Calculated properties

Crystal; Space group; Case; Theory; Remark; Result
O/Ir(111) at θ = 1/4 ML, fcc hollow sites, (2×2); -; "band of the bend of CH bonded to two C, Ir and Pt (the 3rd highest in wavenumber of 4 such; one mode per cell) at the reacting site after the step Pt(MeCp)Me3 → C9H15Pt* + H* (Pt(MeCp)Me3 dissociates at a C-H bond of the ring's methyl), cell area 1.0 nm²"; DFT (PBEsol); "not checked against measurements; the product may have lower forms"; infrared intensity per cell for polarization perpendicular to the surface 1.4 km/mol
anatase TiO2(001) hydroxylated to 4.7 terminal OH groups/nm²; -; C atom (bonded to 3 H and C) of intact adsorbed BuNH2, surface coverage 0.78 nm⁻²; PBEsol ΔSCF on r2SCAN+rVV10 geometries; "not checked against measurements; the real surface's full reconstruction is left out; at best metastable, as a reacted form is lower"; core-level C 1s binding-energy shift (relative to C bonded to 3 H and C in gaseous BuNH2) -0.38 eV
hexagonal wurtzite Al0.67Sc0.33N(0001) slab between the Ti-terminated (111) surfaces of two TiN electrodes shorted together; -; 8 cation planes thick, ordered alloy with zigzag chains of the rarer cation, rock-salt TiN strained to fit the film, abrupt single-domain model, with 1/3 N removed and 1/3 O added for each outermost cation at its top interface, polarized away from the top interface, at the interface that the polarization points away from; r2SCAN+rVV10; "not checked against measurements; the electrode is strained by up to 5.6%"; "areal number density of film Al to electrode Ti contacts 14.5 per nm²; minimum d(Al–Ti) across the interface (film Al, electrode Ti) 2.61 Å; interatomic distance averaged over Al(film)···Ti(electrode) contacts 2.88 Å; areal number density of film Sc to electrode Ti contacts 14.5 per nm²; minimum d(Sc–Ti) across the interface (film Sc, electrode Ti) 2.67 Å; interatomic distance averaged over Sc(film)···Ti(electrode) contacts 3.16 Å"
HfZrO4 (hafnium zirconate); No. 7; F_O-H_i associate, on the O sublattice with 1 Hf and 2 Zr neighbours, average bond length 2.11 Å, total magnetization 1 μB for q = -1 and 0 μB for q = -2; DD-r2SCAN; "one charge is never the lowest (negative U); one vibration describes it poorly; from an extrapolated curve; such values missed their lab check"; Huang–Rhys factor in charge state -2, starting from the geometry of charge state -1 75
amorphous Ga-Zn oxide (Ga:Zn = 2:1); -; "O atom (bonded to 3 Ga; 3.51 Å from the defect) at an O vacancy (charge 0; the missing O was bonded to 2 Ga and 1 Zn; nearest metals Ga at 1.4 Å, Ga at 1.7 Å, Zn at 2.3 Å, Ga at 3.1 Å and Ga at 3.1 Å)"; LAK on r2SCAN geometries; "such values missed their lab check; a learned potential made the glass"; NQCC C_Q for ¹⁷O 5.24 MHz
wurtzite AlN; P63mc; Mn on Al's site, neutral, 4 unpaired electrons; PBEsol (partly with r2SCAN force constants) + T-matrix; "not checked against measurements; leaves out scattering by the defect's spin or reorientation; sensitive to a small gap between the defect's levels"; lowest phonon scattering resonance frequency (sharp or broad) from phase-shift analysis 4.7 THz
Si DB (SiO2≡Si•) near the SiO2/strained Si0.75Ge0.25(110) interface (Si0.75Ge0.25 lattice-matched to Si); -; 1.4 Å into the amorphous SiO2 from interface 1, total charge 0, reaction: Si-Cl + H2O → Si-OH + HCl; HISS; "one path at one site in one model; a higher saddle may be missing; not checked against measurements"; E(TS) w.r.t. isolated passivated site (q = 0) + gas-phase H2O 1.00 eV
a-Si3N4 (NH2 areal density = 4.3 nm⁻², NH areal density = 4.3 nm⁻²); -; etch step (*N)2(*NH)SiF + HF(g) + HF(g) → (*N)(*NH)SiF2 + *NH + HF(g) (HF breaking the Si-N back bond (to *N), with a second HF as the proton's relay), Si site with initial bond lengths Si-F 1.61 Å and Si-N 1.70, 1.78, 1.82 Å, breaking the 1.78 Å bond, 1.16 nm² cell; HSE06-D3(BJ)//r2SCAN+rVV10; "not checked against measurements; one patch of a glass that a learned potential made; one site of one small amorphous model; the surface is metastable, as it has a lower form"; reaction energy ΔE at the most favourable site found (isolated reactants to isolated products) -2.11 eV